DFT results

Task: estimate the r2SCAN+U result for tetragonal SrEuNiO$_2$Br$_2$ in No. 107.
Answer: bulk modulus divided by modulus of rigidity 1.35, longitudinal sound velocity 3.63 km s⁻¹, transverse speed of sound 2.21 km s⁻¹, mean sound velocity v$_m$ 2.44 km s⁻¹, Debye characteristic temperature 270 K and minimal lattice thermal conductivity (k$_{min}$) 0.62 W/mK

Q: What does r2SCAN give for Y3Pt2Ge3 in Cmcm (remark: metallic, and in good metals electrons carry most of the heat)?
A: The bulk modulus divided by modulus of rigidity is 1.76, the longitudinal sound velocity is 4.66 km s⁻¹, the transverse speed of sound is 2.65 km s⁻¹, the mean sound velocity v$_m$ is 2.95 km s⁻¹, the Debye characteristic temperature is 321 K and the minimal lattice thermal conductivity (k$_{min}$) is 0.74 W/mK.

Q: What does r2SCAN give for Pm2O3 in P-3m1?
A: The bulk modulus divided by modulus of rigidity is 2.83, the longitudinal sound velocity is 5.25 km s⁻¹, the transverse speed of sound is 2.57 km s⁻¹, the mean sound velocity v$_m$ is 2.89 km s⁻¹, the Debye characteristic temperature is 348 K and the minimal lattice thermal conductivity (k$_{min}$) is 0.95 W/mK.

Q: What does r2SCAN give for tetragonal ScTiS in No. 129 (remark: metallic, and in good metals electrons carry most of the heat)?
A: The bulk modulus divided by modulus of rigidity is 1.54, the longitudinal sound velocity is 7.05 km s⁻¹, the transverse speed of sound is 4.16 km s⁻¹, the mean sound velocity v$_m$ is 4.61 km s⁻¹, the Debye characteristic temperature is 522 K and the minimal lattice thermal conductivity (k$_{min}$) is 1.2 W/mK.

Q: What does r2SCAN+U give for xanthiosite (Ni$_3$(AsO$_4$)$_2$) in No. 14?
A: The bulk modulus divided by modulus of rigidity is 1.94, the longitudinal sound velocity is 6.52 km s⁻¹, the transverse speed of sound is 3.60 km s⁻¹, the mean sound velocity v$_m$ is 4.01 km s⁻¹, the Debye characteristic temperature is 540 K and the minimal lattice thermal conductivity (k$_{min}$) is 1.6 W/mK.

Q: What does r2SCAN give for La2Ir4SnSi3 in P-4m2 (remark: metallic, and in good metals electrons carry most of the heat)?
A: The bulk modulus divided by modulus of rigidity is 2.50, the longitudinal sound velocity is 4.81 km s⁻¹, the transverse speed of sound is 2.46 km s⁻¹, the mean sound velocity v$_m$ is 2.75 km s⁻¹, the Debye characteristic temperature is 310 K and the minimal lattice thermal conductivity (k$_{min}$) is 0.77 W/mK.

Task: estimate the r2SCAN+rVV10 result for orthorhombic SmTe$_3$ in No. 63 (remark: metallic, and in good metals electrons carry most of the heat).
Answer: bulk modulus divided by modulus of rigidity 1.82, longitudinal sound velocity 3.31 km s⁻¹, transverse speed of sound 1.86 km s⁻¹, mean sound velocity v$_m$ 2.07 km s⁻¹, Debye characteristic temperature 197 K and minimal lattice thermal conductivity (k$_{min}$) 0.40 W/mK

Q: What does r2SCAN give for cubic YbNiCu$_4$ in No. 216 (remark: metallic, and in good metals electrons carry most of the heat)?
A: The bulk modulus divided by modulus of rigidity is 2.80, the longitudinal sound velocity is 4.26 km s⁻¹, the transverse speed of sound is 2.09 km s⁻¹, the mean sound velocity v$_m$ is 2.35 km s⁻¹, the Debye characteristic temperature is 293 K and the minimal lattice thermal conductivity (k$_{min}$) is 0.82 W/mK.

Task: estimate the r2SCAN result for Ca2AsPO7 in Cm.
Answer: bulk modulus divided by modulus of rigidity 2.16, longitudinal sound velocity 6.48 km s⁻¹, transverse speed of sound 3.47 km s⁻¹, mean sound velocity v$_m$ 3.87 km s⁻¹, Debye characteristic temperature 482 K and minimal lattice thermal conductivity (k$_{min}$) 1.3 W/mK

Task: estimate the r2SCAN result for LiIrF6 in R-3.
Answer: bulk modulus divided by modulus of rigidity 1.24, longitudinal sound velocity 2.89 km s⁻¹, transverse speed of sound 1.80 km s⁻¹, mean sound velocity v$_m$ 1.98 km s⁻¹, Debye characteristic temperature 256 K and minimal lattice thermal conductivity (k$_{min}$) 0.68 W/mK

Q: What does r2SCAN+U give for orthorhombic Sr$_4$Mo$_3$O$_{10}$ in No. 71 (remark: metallic, and in good metals electrons carry most of the heat)?
A: The bulk modulus divided by modulus of rigidity is 2.00, the longitudinal sound velocity is 6.84 km s⁻¹, the transverse speed of sound is 3.75 km s⁻¹, the mean sound velocity v$_m$ is 4.18 km s⁻¹, the Debye characteristic temperature is 523 K and the minimal lattice thermal conductivity (k$_{min}$) is 1.4 W/mK.

Q: What does r2SCAN+rVV10 give for monoclinic PdSnS$_4$ in No. 10?
A: The bulk modulus divided by modulus of rigidity is 1.66, the longitudinal sound velocity is 3.99 km s⁻¹, the transverse speed of sound is 2.30 km s⁻¹, the mean sound velocity v$_m$ is 2.56 km s⁻¹, the Debye characteristic temperature is 278 K and the minimal lattice thermal conductivity (k$_{min}$) is 0.64 W/mK.

Q: What does r2SCAN give for monoclinic Li$_6$PS$_5$I?
A: The bulk modulus divided by modulus of rigidity is 1.95, the longitudinal sound velocity is 4.61 km s⁻¹, the transverse speed of sound is 2.54 km s⁻¹, the mean sound velocity v$_m$ is 2.83 km s⁻¹, the Debye characteristic temperature is 310 K and the minimal lattice thermal conductivity (k$_{min}$) is 0.73 W/mK.

Task: estimate the r2SCAN result for Y4Ni3C5 in C2/m (remark: metallic, and in good metals electrons carry most of the heat).
Answer: bulk modulus divided by modulus of rigidity 2.07, longitudinal sound velocity 5.89 km s⁻¹, transverse speed of sound 3.19 km s⁻¹, mean sound velocity v$_m$ 3.56 km s⁻¹, Debye characteristic temperature 433 K and minimal lattice thermal conductivity (k$_{min}$) 1.1 W/mK

Task: estimate the r2SCAN+rVV10 result for triclinic PdIrSe$_6$ in No. 2.
Answer: bulk modulus divided by modulus of rigidity 1.41, longitudinal sound velocity 3.46 km s⁻¹, transverse speed of sound 2.09 km s⁻¹, mean sound velocity v$_m$ 2.31 km s⁻¹, Debye characteristic temperature 241 K and minimal lattice thermal conductivity (k$_{min}$) 0.52 W/mK

Q: What does r2SCAN give for cubic Ir$_6$Al$_2$B in No. 225 (remark: metallic, and in good metals electrons carry most of the heat)?
A: The bulk modulus divided by modulus of rigidity is 2.13, the longitudinal sound velocity is 5.35 km s⁻¹, the transverse speed of sound is 2.87 km s⁻¹, the mean sound velocity v$_m$ is 3.21 km s⁻¹, the Debye characteristic temperature is 401 K and the minimal lattice thermal conductivity (k$_{min}$) is 1.1 W/mK.